Computed values

| crystal | system | method | result |
|---|---|---|---|
| second intermediate in the aqueous cleavage of the Si-N bond of Si(OH)3-N(CH3)2 (a cluster model of SiCN) by water (helped by H3PO4) | 3 further explicit waters, etchant at 1 mol/L, associative path; at this point: adduct | ωB97M-V/SMD//B3LYP-D4 | Wiberg bond index of the Si–N bond to the leaving group 0.40; IAO-derived charge of the silicon center 1.85 e; IAO partial charge of the leaving nitrogen atom -0.47 e |
| first transition state for Si-N bond cleavage by HF with H3O⁺ in the SiBN cluster model Si(OH)3-NHBH2 in water | 3 further explicit waters, etchant at 1 mol/L, its parts already together, associative path; at this point: Si-F forms and 3 H transfers | ωB97M-V/SMD//B3LYP-D4 | Wiberg bond index of the Si–N bond to the leaving group 0.69; IAO-derived charge of the silicon center 1.90 e; IAO partial charge of the leaving nitrogen atom -0.96 e; bond order (Wiberg) of the nascent Si–F bond 0.20 |
| the third transition state in the aqueous cleavage of the Si-N bond of Si(OSi(OH)3)(OH)2-NHSiH3 (a cluster model of nitride with silica on it) by F⁻ | 3 further explicit waters, etchant at 1 mol/L, associative path; at this point: Si-N breaks | ωB97M-V/SMD//B3LYP-D4 | Wiberg bond index of the Si–N bond to the leaving group 0.20; IAO-derived charge of the silicon center 1.93 e; IAO partial charge of the leaving nitrogen atom -0.98 e |
| first transition state in the aqueous cleavage of the Si-N bond of Si(NH2)2F-NH2 (a cluster model of silicon nitride) by HF with H3O⁺ | 3 further explicit waters, etchant at 1 mol/L, its parts already together, associative path; at this point: Si-F forms and 3 H transfers | ωB97M-V/SMD//B3LYP-D4 | Wiberg bond index of the Si–N bond to the leaving group 0.88; IAO-derived charge of the silicon center 1.88 e; IAO partial charge of the leaving nitrogen atom -1.05 e; bond order (Wiberg) of the nascent Si–F bond 0.13 |
| the first transition state in the aqueous cleavage of the Si-N bond of Si(NHSiH3)2(OH)-NHSiH3 (a cluster model of silicon nitride) by HF with H3PO4 | 3 further explicit waters, etchant at 1 mol/L, its parts already together, associative path; at this point: Si-O forms | ωB97M-V/SMD//B3LYP-D4 | Wiberg bond index of the Si–N bond to the leaving group 0.81; IAO-derived charge of the silicon center 1.76 e; IAO partial charge of the leaving nitrogen atom -1.17 e; bond order (Wiberg) of the nascent Si–O bond 0.20 |
| third transition state in the aqueous cleavage of the Si-N bond of Si(OSi(OH)3)(OH)2-NHSiH3 (a cluster model of nitride with silica on it) by water | 3 further explicit waters, in pure water, associative path; at this point: Si-N breaks | ωB97M-V/SMD//B3LYP-D4 | Wiberg bond index of the Si–N bond to the leaving group 0.18; IAO-derived charge of the silicon center 1.91 e; IAO partial charge of the leaving nitrogen atom -0.97 e |
| the first transition state in the aqueous cleavage of the Si-N bond of Si(NH2)3-N(SiH3)2 (a cluster model of silicon nitride) by HO2⁻ (keeping its O-O bond) | 3 further explicit waters, etchant at 1 mol/L, associative path; at this point: Si-O forms | ωB97M-V/SMD//B3LYP-D4 | Wiberg bond index of the Si–N bond to the leaving group 0.63; IAO-derived charge of the silicon center 1.70 e; IAO partial charge of the leaving nitrogen atom -1.33 e; bond order (Wiberg) of the nascent Si–O bond 0.20 |
| first transition state for Si-N bond cleavage in the silicon nitride cluster model Si(NH2)(OH)2-NH2 by HF in water | 3 further explicit waters, etchant at 1 mol/L, associative path; at this point: Si-F forms | ωB97M-V/SMD//B3LYP-D4 | Wiberg bond index of the Si–N bond to the leaving group 0.52; IAO-derived charge of the silicon center 1.86 e; IAO partial charge of the leaving nitrogen atom -0.78 e; bond order (Wiberg) of the nascent Si–F bond 0.11 |
| second intermediate in the aqueous cleavage of the Si-N bond of Si(OSiH3)(NH2)2-NHSiH3 (a cluster model of silicon oxynitride) by OH⁻ | 3 further explicit waters, etchant at 1 mol/L, associative path; at this point: adduct | ωB97M-V/SMD//B3LYP-D4 | Wiberg bond index of the Si–N bond to the leaving group 0.40; IAO-derived charge of the silicon center 1.74 e; IAO partial charge of the leaving nitrogen atom -0.97 e |
| first transition state for cleavage of the Si-N bond in the silicon nitride cluster model Si(OH)F2-NHSiH3 by aqueous HF2⁻ | 3 further explicit waters, etchant at 1 mol/L, associative path; at this point: Si-F forms | ωB97M-V/SMD//B3LYP-D4 | Wiberg bond index of the Si–N bond to the leaving group 0.80; IAO-derived charge of the silicon center 1.96 e; IAO partial charge of the leaving nitrogen atom -1.21 e; bond order (Wiberg) of the nascent Si–F bond 0.16 |
| fourth transition state in the aqueous cleavage of the Si-N bond of Si(NH2)2F-N(SiH3)2 (a cluster model of silicon nitride) by acid hydrolysis with H3O⁺ | 3 further explicit waters, etchant at 1 mol/L, associative path; at this point: Si-O forms | ωB97M-V/SMD//B3LYP-D4 | Wiberg bond index of the Si–N bond to the leaving group 0.69; IAO-derived charge of the silicon center 1.83 e; IAO partial charge of the leaving nitrogen atom -1.34 e; bond order (Wiberg) of the nascent Si–O bond 0.09 |
| aqueous Si(NHSiH3)2(NH2)-NHSiH3 | before any attack on the bond shown by the dash | ωB97M-V/SMD//B3LYP-D4 | Wiberg bond index of the Si–N bond to the leaving group 0.75; IAO-derived charge of the silicon center 1.76 e; IAO partial charge of the leaving nitrogen atom -1.20 e; highest occupied MO energy -9.426 eV; lowest unoccupied MO energy (orbital may be spatially diffuse) 0.859 eV |
| sixth transition state in the aqueous cleavage of the Si-N bond of Si(NH2)F2-NH2 (a cluster model of silicon nitride) by F⁻ | 3 further explicit waters, etchant at 1 mol/L, associative path; at this point: H transfer | ωB97M-V/SMD//B3LYP-D4 | Wiberg bond index of the Si–N bond to the leaving group 0.41; IAO-derived charge of the silicon center 1.91 e; IAO partial charge of the leaving nitrogen atom -0.77 e |
| the second transition state in the aqueous cleavage of the Si-N bond of Si(NH2)2-NH in the ring Si(NH2)2NH(SiH2NH) (a cluster model of silicon nitride) by HF2⁻ | 3 further explicit waters, etchant at 1 mol/L, associative path; at this point: Si-N breaks | ωB97M-V/SMD//B3LYP-D4 | Wiberg bond index of the Si–N bond to the leaving group 0.21; IAO-derived charge of the silicon center 1.80 e; IAO partial charge of the leaving nitrogen atom -1.00 e |
| intermediate that forms when the F⁻ ion cleaves the Si–N bond of an aqueous Si(OH)3-NHBH2 cluster representing SiBN | 3 further explicit waters, etchant at 1 mol/L, associative path; at this point: adduct | ωB97M-V/SMD//B3LYP-D4 | Wiberg bond index of the Si–N bond to the leaving group 0.65; IAO-derived charge of the silicon center 1.88 e; IAO partial charge of the leaving nitrogen atom -0.95 e; Wiberg bond index of the newly formed Si–F bond 0.45 |
| third TS of NH3-promoted hydrolytic Si–N bond scission in aqueous Si(OH)3-NH2 (a molecular model of silicon nitride) | 3 further explicit waters, etchant at 1 mol/L, associative path; at this point: Si-N breaks | ωB97M-V/SMD//B3LYP-D4 | Wiberg bond index of the Si–N bond to the leaving group 0.18; IAO-derived charge of the silicon center 1.89 e; IAO partial charge of the leaving nitrogen atom -0.82 e |